Compound & Symmetry & Case & Theory & Remark & Result \\
\hline
Cl-terminated Si(111) (one Cl per top-layer Si atom) & - & surface Si atom (bonded to 3 Si, and to C of the adsorbate; 2.0 Å below the adsorbate-free surface's top heavy atom) beside reacted AlMe3 (split into C2H6AlCl (with Cl from the slab, with no bond to the surface) and CH3 (on Si)), θ = 0.87 nm⁻² & r2SCAN on r2SCAN+rVV10 geometries & other products may be lower & Bader charge of Si (ground state) 0.93 e; Bader charge of Si (with the core hole, counting its charge) -0.74 e \\
Ni₂Al₃ & No. 164 & off-center C on the Al site, Al 2d site & DFT-r2SCAN & not checked against measurements & formation energy relative to that of C's most stable site (extreme Ni-rich limit, where a native defect costs no energy) 1.25 eV; formation energy relative to that of C's most stable site (extreme Al-rich limit, where a native defect costs no energy) 2.55 eV; formation energy relative to that of C's most stable site (chemical potentials midway between their two extremes) 1.74 eV \\
the gas-phase reaction In(iPr)Cl2 → InCl2 + iPr & - & - & ωB97M(2)//PBE0-D3(BJ) & not checked against measurements & bond dissociation enthalpy at 298 K 235.0 kJ/mol \\
reaction Rh(CH3CH(CH2)CH3)F3* → Rh(CH3CH(CH2)CH3)F2* + F* on Al/Rh-terminated RhAl(110) & - & - & harmonic transition-state theory on rev-vdW-DF2 & this method missed its lab check on barriers & log10 of the forward rate constant in s⁻¹ (200 °C) 9.8; log10 of the forward rate constant in s⁻¹ (300 °C) 10.4; log10 of the forward rate constant in s⁻¹ (400 °C) 10.9; log10 of the backward rate constant in s⁻¹ (300 °C, per site at unit coverages) 8.9 \\
copper & No. 225 & freestanding [110]-oriented nanowire, 0.63 nm in diameter,, 7-atom repeat unit, axial transport at 300 K & PBEsol on rescaled r2SCAN geometries & not checked against measurements & ballistic conductance 5.99 G₀; ballistic conductance per cross-sectional area 1.48 ×10¹⁵ S/m²; ratio to the bulk's ballistic conductance per area 1.25; ratio to the bulk's conductivity (at the same constant relaxation time) 1.16 \\
the aqueous cleavage of the Si-O bond of Si(OSiH3)3-OH (a cluster model of SiO2) by HF & - & 3 further explicit waters, etchant at 1 mol/L, associative path & ωB97M-V/SMD//B3LYP-D4 & this method missed its lab check & electronic energy of the reactant complex relative to the separated reactants -33.4 kJ/mol; electronic energy of the first transition state relative to the separated reactants (Si-F forms and 2 H transfers) -10.0 kJ/mol; electronic energy of the first intermediate relative to the separated reactants (adduct) -29.5 kJ/mol; electronic energy of the second transition state relative to the separated reactants (2 H transfers) -13.1 kJ/mol; electronic energy of the second intermediate relative to the separated reactants (adduct) -43.3 kJ/mol; electronic energy of the third transition state relative to the separated reactants (Si-O breaks) -28.2 kJ/mol \\
a-InGaZnO (In:Ga:Zn = 1:2:1) & - & O atom (bonded to 2 Ga and 1 Zn; 3.87 Å from the defect) at interstitial H (charge -1; as a hydroxyl; nearest metals In at 2.6 Å, Ga at 2.6 Å, In at 2.6 Å, Ga at 2.9 Å and Ga at 3.3 Å) & DFT-r2SCAN & such values missed their lab check; a learned potential made the glass; metals trap two of the electrons, and in HSE06 such forms are almost never as stable as charge +1; includes a lasting rearrangement of the glass; the sign means little, as η is near 1 & quadrupole coupling C_Q of ¹⁷O 3.86 MHz; field-gradient asymmetry η 0.94 \\
amorphous InGaZnO₄ quenched at 270 K/ps & - & Ga atom (neighbours O at 1.87, 1.92, 1.98, 1.99 and 2.06 Å; nearest metal In at 3.00 Å; 4.92 Å from the defect) at an O vacancy (charge +1; the missing O was bonded to 1 In, 1 Ga and 2 Zn; nearest metals Ga at 1.8 Å, In at 2.1 Å, Zn at 2.3 Å, Zn at 2.5 Å and In at 3.6 Å) & DFT-r2SCAN & a learned potential made the glass; this form is never the stable one in HSE06 & net s spin on the atom (in its PAW sphere) 0.004 electrons; net p spin on the atom (in its PAW sphere) 0.004 electrons; net d spin on the atom (in its PAW sphere) 0.001 electrons \\
Si nitride Si-N bond cleavage by HF₂⁻ (Si(NHSiH₃)₂(NH₂)-NH₂ cluster, aqueous phase) & - & 3 added explicit waters, c(etchant) = 1 mol/L, along the associative path & LC-ωPBE-D3(BJ)/SMD//B3LYP-D4 & this method missed its lab check; the change with temperature is unreliable; ωB97M-V's Si-N barriers are far below those from measured etch rates & log10 of the Eyring rate per bond in s⁻¹ (80 °C, 1 mol/L of etchant) 6.0 \\
Si(nPr)Cl3 adsorbed on amorphous Si2N2O with 1.7 NH2, 3.4 OH and 3.4 NH per nm² & - & 0.85 intact molecules per nm² & r2SCAN+rVV10 & not checked against measurements; one small patch, and a learned potential made the glass; the surface is metastable, as it has a lower form & adsorption energy (negative if bound) -0.65 eV \\
the gas-phase ion-pair formation e⁻ + B(GeH3)Cl2 → B(GeH3)Cl⁺ + Cl⁻ + e⁻ & - & - & r2SCAN-D4//ωB97X-D3(BJ) & not checked against measurements & thermochemical threshold energy at 0 K 8.41 eV \\
hcp Ru(10-12) with a flat, clean surface & - & cut with its top layer 0.53 Å above the next, primitive surface cell & LAK + Boltzmann transport & the same calculation in r2SCAN missed its lab check & diffuseness 1 - p of electron scattering (share of drift momentum lost, 0 if specular) 0.772; added resistivity times thickness per surface of a thick film (averaged over current directions) 7.66 μΩ cm nm; added resistivity times thickness per surface of a thick film (current along [1-210]) 3.89 μΩ cm nm; added resistivity times thickness per surface of a thick film (current along [10-1-1]) 11.43 μΩ cm nm; diffuseness 1 - p of electron scattering (share of drift momentum lost, 0 if specular) (before relaxation) 0.725; added resistivity times thickness per surface of a thick film (if it were fully diffuse) 9.92 μΩ cm nm \\
the gas-phase reaction Ti(NEtMe)(OMe)3 → Ti(OMe)3 + NEtMe & - & - & ωB97M-V//PBE0-D3(BJ) & not checked against measurements; unsure, as CCSD(T) disagrees & bond dissociation enthalpy at 298 K 275.0 kJ/mol; Gibbs energy of reaction at 298 K and 1 bar 209 kJ/mol; Gibbs energy of reaction at 500 K and 1 bar 163 kJ/mol; Gibbs energy of reaction at 700 K and 1 bar 117 kJ/mol \\
Al₂O₃/GaN(0001) interface with a nearby oxygen vacancy & - & N-face (000-1) GaN/a-Al₂O₃ interface 2, site 4.7 Å into the Al₂O₃, bonded to 3 Al & DFT-HSE06 & one site in one model & net spin moment (charge state +1) 1 μB; shortest distance across the vacancy, Al-Al (charge state +1) 3.19 Å; largest Hirshfeld spin of one atom, on Al (charge state +1) 0.29 μB \\
monoclinic HfO2 & P21/c & Se on O's site, on the O site with 3 Hf neighbours at a mean 2.08 Å, net spin 1 μB at charge +1 and 0 μB at charge 0 & DFT-HSE06 & it has rearranged away from the named sites; one charge is never the lowest (negative U); the host also self-traps holes; such values missed their lab check & emission width at 0 K (hole capture at charge 0) 0.46 eV \\
Ta₅B₆ & No. 65 & DFT-r2SCAN optimised structure, a0 < c0 < b0 & DFT-HSE06 & - & ballistic conductance per area (across the (111) plane) 0.567 ×10¹⁵ S/m² \\